Computed values

r²SCAN+rVV10 gives a surface Mo atom (bonded to O and 10 Mo, and to Cl of the adsorbate; 1.1 Å below the adsorbate-free surface's top heavy atom; one of 2 alike) beside reacted BCl3 (split into BCl2 (on Mo and O) and Cl (on Mo)) on Mo(110), with half a layer of O in threefold hollows (2×1) (coverage 0.89 per nm²) (remark: other products may be lower) a r(Mo-O) of 2.08 Å, a smallest bonded Mo–Mo distance of 2.56 Å, a length of the longest molybdenum–molybdenum bond of 3.24 Å and a Mo–Cl(ads) bond length of 2.66 Å.

r²SCAN+rVV10 gives a Mo atom (in Cl3HMoO; bonded to O and 3 Cl, and to O of the surface) of the adsorbed product of the step O-MoCl4* + H2O → O-MoCl3(OH)* + HCl (earlier: MoCl5 binds at O-H and loses Cl as HCl) on α-cristobalite SiO2(101) with 4.9 single silanols per nm² (coverage 0.61 per nm²) (remark: the product may have lower forms) a r(Mo-O) of 1.86 Å, a shortest Mo–Cl bond of 2.26 Å, a largest bonded Mo–Cl distance of 2.42 Å, a d(Mo–O_surf) of 1.80 Å and a height relative to the topmost heavy atom of the surface before adsorption of 1.4 Å.

r²SCAN+rVV10 gives a Mo atom (in Cl3MoO; bonded to O and 3 Cl, and to 3 Al of the surface) of the adsorbed product of the step MoOCl4 → MoOCl3* + Cl* on clean Al(111) surface (adsorbate coverage of 0.91 per nm²) (remark: the product may have lower forms) a r(Mo-O) of 1.67 Å, a shortest Mo–Cl bond of 2.47 Å, a largest bonded Mo–Cl distance of 2.53 Å, a minimum adsorbate–substrate bond length d(Mo–Al) of 2.60 Å, a d_max(Mo–Al) to the surface of 2.98 Å and a height relative to the topmost heavy atom of the surface before adsorption of 2.3 Å.

r²SCAN+rVV10 gives a Mo atom (in Cl4MoO; bonded to O and 4 Cl, and to O of the surface) of reacted MoOCl4 (split into Cl3MoO (on O) and Cl (on Hf)) on a-HfO2 (6.7 OH/nm²) (adsorbate coverage of 0.84 per nm²) (remark: one small patch, and a learned potential made the glass; other products may be lower) a r(Mo-O) of 1.67 Å, a shortest Mo–Cl bond of 2.29 Å, a largest bonded Mo–Cl distance of 2.91 Å, a d(Mo–O_surf) of 1.83 Å and a height relative to the topmost heavy atom of the surface before adsorption of 1.8 Å.

r²SCAN+rVV10 predicts that a Mo atom (in Cl3MoO; bonded to O and 3 Cl, and to 2 Ru of the surface) of reacted MoOCl4 (split into Cl3MoO (on Al and Ru) and Cl (on Al and Ru)) on clean RuAl(110) slab (adsorbate coverage of 1.00 per nm²) (remark: other products may be lower) has a r(Mo-O) of 1.79 Å, a shortest Mo–Cl bond of 2.30 Å, a largest bonded Mo–Cl distance of 2.79 Å, a minimum adsorbate–substrate bond length d(Mo–Ru) of 2.30 Å, a d_max(Mo–Ru) to the surface of 2.90 Å and a height relative to the topmost heavy atom of the surface before adsorption of 2.0 Å.

r²SCAN+rVV10 predicts that a Mo atom (bonded to 2 O and 2 Cl, and to 2 O of the surface) of intact adsorbed MoO2Cl2 on a-InGaZnO4 (6.9 OH/nm²) (adsorbate coverage of 0.86 per nm²) (remark: one small patch, and a learned potential made the glass; the surface is metastable, as it has a lower form; partly dissociated, with a bond stretched by over 18%; at best metastable, as a reacted form is lower; a bond of the surface opens) has a r(Mo-O) of 1.71 Å, a shortest Mo–Cl bond of 2.36 Å, a largest bonded Mo–Cl distance of 2.81 Å, a minimum adsorbate–substrate bond length d(Mo–O) of 1.91 Å, a d_max(Mo–O) to the surface of 2.27 Å and a height relative to the topmost heavy atom of the surface before adsorption of -0.1 Å.

r²SCAN+rVV10 predicts that a Mo atom (bonded to O and 4 Cl, and to O of the surface) of intact adsorbed MoOCl4 on O(2×2)/Ru(0001) surface with hcp-site O at 1/4 ML coverage (adsorbate coverage of 0.99 per nm²) (remark: at best metastable, as a reacted form is lower) has a r(Mo-O) of 1.74 Å, a shortest Mo–Cl bond of 2.29 Å, a largest bonded Mo–Cl distance of 2.65 Å, a d(Mo–O_surf) of 2.06 Å and a height relative to the topmost heavy atom of the surface before adsorption of 1.5 Å.

r²SCAN+rVV10 gives a Mo atom (in Cl2MoO; bonded to O and 2 Cl, and to 2 W of the surface) of the adsorbed product of the step MoO2Cl2 → MoOCl2* + O* on bare W(110) (coverage 0.88 per nm²) (remark: the product may have lower forms) a r(Mo-O) of 1.92 Å, a shortest Mo–Cl bond of 2.52 Å, a largest bonded Mo–Cl distance of 2.69 Å, a minimum adsorbate–substrate bond length d(Mo–W) of 2.45 Å, a d_max(Mo–W) to the surface of 2.50 Å and a height relative to the topmost heavy atom of the surface before adsorption of 2.0 Å.

r²SCAN+rVV10 predicts that a Mo atom (in ClMoO2; bonded to 2 O and Cl, and to N of the surface) of the adsorbed product of the step N-H* + MoO2Cl2 → N-MoO2Cl* + HCl on (111) surface of TiN with a full NH overlayer where the next nitrogen layer would lie (adsorbate coverage of 1.08 per nm²) (remark: an idealized termination; the product may have lower forms) has a r(Mo-O) of 1.71 Å, a r(Mo-Cl) of 2.31 Å, a d(Mo–N_surf) of 1.86 Å and a height relative to the topmost heavy atom of the surface before adsorption of 2.0 Å.